In2AlAs3 (space group I-4m2)
functional: r2SCAN+rVV10 shifted to the HSE06 gap
static index of refraction (electronic only): 3.17
high-frequency dielectric constant: 10.0
real part of the complex refractive index at 589 nm: 3.62
Δn (long-wavelength limit): 0.004
birefringence at 589 nm: 0.033
direct absorption edge (α = 1 μm⁻¹): 1.22 eV

Rb2PaSb2S6 (space group C2/m)
functional: r2SCAN+rVV10 shifted to the HSE06 gap
static index of refraction (electronic only): 2.45
high-frequency dielectric constant: 6.03
real part of the complex refractive index at 589 nm: 2.68
Δn (long-wavelength limit): 0.314
birefringence at 589 nm: 0.489
direct absorption edge (α = 1 μm⁻¹): 2.16 eV

NaPbB5O9 (space group P21/c)
functional: r2SCAN shifted to the HSE06 gap + spin-orbit coupling
static index of refraction (electronic only): 1.71
high-frequency dielectric constant: 2.91
real part of the complex refractive index at 589 nm: 1.73
Δn (long-wavelength limit): 0.044
birefringence at 589 nm: 0.046
reciprocal dispersive power: 43

C₁₈H₁₄N₄S₃ (space group C2/c, No. 15)
functional: r2SCAN+rVV10 shifted to the HSE06 gap
static index of refraction (electronic only): 2.02
high-frequency dielectric constant: 4.09
real part of the complex refractive index at 589 nm: 2.25
Δn (long-wavelength limit): 0.646
birefringence at 589 nm: 0.964
direct absorption edge (α = 1 μm⁻¹): 2.50 eV

Pb₃O₂(SO₃) (space group Cmc2₁, No. 36)
functional: r2SCAN+rVV10 shifted to the HSE06 gap
static index of refraction (electronic only): 2.21
high-frequency dielectric constant: 4.87
real part of the complex refractive index at 589 nm: 2.30
Δn (long-wavelength limit): 0.030
birefringence at 589 nm: 0.029
reciprocal dispersive power: 18

Rb3MgHg2F9 (space group P-3m1)
functional: r2SCAN shifted to the HSE06 gap
static index of refraction (electronic only): 1.56
high-frequency dielectric constant: 2.43
real part of the complex refractive index at 589 nm: 1.58
Δn (long-wavelength limit): 0.001
birefringence at 589 nm: 0.000
reciprocal dispersive power: 43

InNbF₆ (space group R3̄m, No. 166)
functional: r2SCAN shifted to the HSE06 gap
static index of refraction (electronic only): 1.68
high-frequency dielectric constant: 2.83
real part of the complex refractive index at 589 nm: 1.72
Δn (long-wavelength limit): 0.022
birefringence at 589 nm: 0.027
reciprocal dispersive power: 27

RbZnTiCl₆ (space group C2, No. 5)
functional: r2SCAN+U+rVV10 shifted to the HSE06 gap
static index of refraction (electronic only): 1.73
high-frequency dielectric constant: 3.01
real part of the complex refractive index at 589 nm: 1.77
Δn (long-wavelength limit): 0.027
birefringence at 589 nm: 0.034
reciprocal dispersive power: 27

K2HfSeS2 (space group Cmcm)
functional: r2SCAN+rVV10 shifted to the HSE06 gap
static index of refraction (electronic only): 2.14
high-frequency dielectric constant: 4.58
real part of the complex refractive index at 589 nm: 2.28
Δn (long-wavelength limit): 0.143
birefringence at 589 nm: 0.248
direct absorption edge (α = 1 μm⁻¹): 2.60 eV

CdBeTe₂ (space group Cm, No. 8)
functional: r2SCAN+rVV10 shifted to the HSE06 gap
static index of refraction (electronic only): 2.68
high-frequency dielectric constant: 7.19
real part of the complex refractive index at 589 nm: 2.92
Δn (long-wavelength limit): 0.087
birefringence at 589 nm: 0.103
direct absorption edge (α = 1 μm⁻¹): 2.70 eV

BaCe(AsO4)2 (space group P-3)
functional: r2SCAN shifted to the HSE06 gap
static index of refraction (electronic only): 1.81
high-frequency dielectric constant: 3.26
real part of the complex refractive index at 589 nm: 1.85
Δn (long-wavelength limit): 0.087
birefringence at 589 nm: 0.098
reciprocal dispersive power: 20

Na₆GaP₃ (space group P1̄, No. 2)
functional: r2SCAN shifted to the HSE06 gap
static index of refraction (electronic only): 2.53
high-frequency dielectric constant: 6.40
real part of the complex refractive index at 589 nm: 3.01
Δn (long-wavelength limit): 0.339
birefringence at 589 nm: 0.568
direct absorption edge (α = 1 μm⁻¹): 1.85 eV